- monoclinic Cs4RhO4 (C2/m): MACE-MPA-0 (machine-learned potential) E_f -1.2 eV per atom
- orthorhombic CaFe2C2 (Fddd): r2SCAN (remark: doubtful: it includes the strain energy of another functional's geometry) E_f -0.1 eV per atom
- trigonal Nb2CSe2 (P-3m1), nanosheet, 1 ML: GAM (remark: doubtful: it includes the strain energy of another functional's geometry) E_f -0.3 eV per atom
- orthorhombic Cu4Zn2SiGeS4Te4 (Amm2): HSE06 (remark: doubtful: it includes the strain energy of another functional's geometry) E_f -0.4 eV per atom
- hexagonal Zr4AlC2Sb (P-6m2): r2SCAN+SOC (remark: doubtful: it includes the strain energy of another functional's geometry) E_f -0.9 eV per atom
- orthorhombic Fe5Co6Ga (Immm): SevenNet-l3i5 (machine-learned potential) E_f -0.1 eV per atom
- eta-Ti3Cu3O: r2SCAN-L (remark: doubtful: it includes the strain energy of another functional's geometry) E_f -0.9 eV per atom
- rhombohedral Na2PtI6 (R-3): rev-vdW-DF2 E_f -0.9 eV per atom
- orthorhombic Pt3AgO6 (Cmmm): MACE-MPA-0 (machine-learned potential) E_f -0.6 eV per atom
- tetragonal ZrTiFe2 (P4/mmm): r2SCAN-L (remark: doubtful: it includes the strain energy of another functional's geometry) E_f -0.2 eV per atom
- trigonal Ta4V5WC5 (P3m1): LDA E_f -0.5 eV per atom
- tetragonal Ca5AuZn4 (P4/mmm): HSE06 E_f -0.3 eV per atom
- monoclinic TiNbSe4 (C2/m): r2SCAN (remark: doubtful: it includes the strain energy of another functional's geometry) E_f -0.9 eV per atom
- monoclinic LaScTa2O8 (P2): LAK (remark: doubtful: it includes the strain energy of another functional's geometry) E_f -3.6 eV per atom
- monoclinic WPt2Ni2 (C2/m): HSE06 (remark: doubtful: it includes the strain energy of another functional's geometry) E_f -0.2 eV per atom
- monoclinic Co8CN3 (C2/m): PBEsol E_f -0.1 eV per atom
- monoclinic AlInGa3P5 (Cm): PBEsol E_f -0.4 eV per atom
- Ca3Tl4Al2 (C2/m): WC E_f -0.3 eV per atom
- tetragonal Gd2CoAl4Ge2 (I4/mmm): HSE06 (remark: doubtful: it includes the strain energy of another functional's geometry) E_f -0.6 eV per atom
- orthorhombic Zr2Ir3Ni3 (Pmmm): LDA (remark: doubtful: it includes the strain energy of another functional's geometry) E_f -0.6 eV per atom
- orthorhombic Mg2GeO4 (magnesium orthogermanate) (Pbam): PBEsol E_f -2.4 eV per atom
- tetragonal PtGaSi (P4/nmm): r2SCAN+rVV10 (remark: doubtful: it includes the strain energy of another functional's geometry) E_f -0.6 eV per atom
- tetragonal HfZr5In4 (P4/mmm): PET-OMat-S (machine-learned potential) E_f -0.3 eV per atom
- tetragonal Nb5Mo (P4/mmm): MACE-MPA-0 (machine-learned potential) E_f 0.0 eV per atom